DFT results

compound	case	method	length of the F–S bond [Å]	vertical offset Δz from the highest non-H atom of the pre-adsorption surface [Å]
hydroxylated ($\bar{1}$11) face of monoclinic-phase HfO$_{2}$ bearing 2.3 terminal and 2.3 bridging OH groups per square nanometer	F atom (bonded to S; one of 5 alike) of intact adsorbed SF6, coverage 0.76 per nm²	r2SCAN+rVV10	1.57	2.8